Computed values

At the r2SCAN level, Nb/Al2O3 (remark: a learned potential made the glass) shows a separated-electrode WF of 3.79 eV and a work of separation with slabs frozen at the interface geometry of 2.51 J/m². According to r²SCAN+rVV10, orthorhombic In2BrCl (space group #38) has a ρ of 4.82 g/cm³, a formation energy ΔEcp relative to the most competing phases of 11 meV per atom and an atomization energy per atom of 2.89 eV per atom. At the r²SCAN+rVV10 level, SnO2(100) on Pb2O3(100) shows an interface separation energy of 0.941 J/m², a shortest interatomic distance across the interface of 2.07 Å and an interface dipole of 1.84 eV. According to r2SCAN, BiMgZnInO6 (space group Pna21) has an elastic shear modulus of 51 GPa and an E-modulus of 137 GPa. According to r²SCAN+rVV10 with HSE06 band edges, a Ni(111)/CdF2(111) Schottky contact (remark: this method failed a lab check: a barrier's change between two metals on one substrate) has a ΦBn of 0.665 eV and a ΦBp of 4.56 eV. At the r²SCAN+rVV10 level, Mo2N(001) on SrSnO3(010) (remark: this method failed a lab check: work of separation) shows an interface separation energy of 2.87 J/m². According to r²SCAN+rVV10, TiSi(110) on Zn2SnO4(100) [spinel (110)] has a shortest interatomic distance across the interface of 1.70 Å and an interface dipole of -0.771 eV. At the r2SCAN level, cubic TiRe (space group #221) shows a ρ of 13.01 g/cm³, an atomization energy per atom of 6.46 eV per atom and a Fermi-level density of states of 0.716 per eV per atom.